1T-TaS$_2$ (space group P$\bar{3}$m1) by r2SCAN+rVV10 (remark: has imaginary modes) -> most imaginary phonon frequency -32 cm-1, highest phonon frequency 387 cm-1
LaZnTl (space group P63/mmc) by r2SCAN (remark: has imaginary modes) -> most imaginary phonon frequency -96 cm-1, highest phonon frequency 170 cm-1
YAuSe2 (space group P-421m) by r2SCAN (remark: has imaginary modes) -> most imaginary phonon frequency -7 cm-1, highest phonon frequency 227 cm-1, highest longitudinal phonon frequency at gamma 224 cm-1
ZnHfN$_2$ (space group I4$_1$/amd) by r2SCAN (remark: has imaginary modes) -> most imaginary phonon frequency -103 cm-1, highest phonon frequency 762 cm-1, highest longitudinal phonon frequency at gamma 698 cm-1
Ba$_5$Nb$_2$O$_{10}$ (space group Cmc2$_1$) by r2SCAN (remark: has imaginary modes) -> most imaginary phonon frequency -78 cm-1, highest phonon frequency 790 cm-1
Ba$_4$YSbO$_8$ (space group Cmmm) by r2SCAN (remark: has imaginary modes) -> most imaginary phonon frequency -46 cm-1, highest phonon frequency 744 cm-1
BaSrSnSe$_4$ (space group Ama2) by r2SCAN+rVV10 (remark: has imaginary modes) -> most imaginary phonon frequency -28 cm-1, highest phonon frequency 256 cm-1, highest longitudinal phonon frequency at gamma 256 cm-1
GaTa$_4$Te$_4$Se$_4$ (space group F$\bar{4}$3m) by r2SCAN+rVV10 (remark: has imaginary modes) -> most imaginary phonon frequency -217 cm-1, highest phonon frequency 269 cm-1
Bi2Ta6O19 (space group P63/mcm) by r2SCAN (remark: has imaginary modes) -> most imaginary phonon frequency -426 cm-1
FeInGaF6 (space group C2) by r2SCAN+U (remark: has imaginary modes) -> most imaginary phonon frequency -61 cm-1, highest phonon frequency 520 cm-1, highest longitudinal phonon frequency at gamma 518 cm-1
TiFeIrIn (space group F-43m) by r2SCAN (remark: has imaginary modes) -> most imaginary phonon frequency -112 cm-1, highest phonon frequency 255 cm-1
MoSi2-type TaNi$_2$ by r2SCAN (remark: has imaginary modes) -> most imaginary phonon frequency -10 cm-1, highest phonon frequency 270 cm-1
Ba$_2$LaBiO$_6$ (space group I4/m) by r2SCAN (remark: has imaginary modes) -> most imaginary phonon frequency -62 cm-1, highest phonon frequency 659 cm-1
Sr$_5$FeTi$_4$O$_{15}$ (space group C2/m) by r2SCAN+U (remark: has imaginary modes) -> most imaginary phonon frequency -198 cm-1, highest phonon frequency 844 cm-1, highest longitudinal phonon frequency at gamma 824 cm-1
Sr4HfTi3O12 (space group Cmmm) by r2SCAN (remark: has imaginary modes) -> most imaginary phonon frequency -179 cm-1, highest phonon frequency 944 cm-1
Nb2NiSe2S4 (space group C2/m) by r2SCAN+rVV10 (remark: has imaginary modes) -> most imaginary phonon frequency -22 cm-1